## Ga3Al2P4Sb in R3m, (11-20) surface, 5.9 Å film
r2SCAN+SOC results
IP: 5.33 eV

## BaVF6 in R-3m, (11-20)-oriented surface, d_slab = 3.7 Å
r2SCAN+rVV10 results
IP: 6.03 eV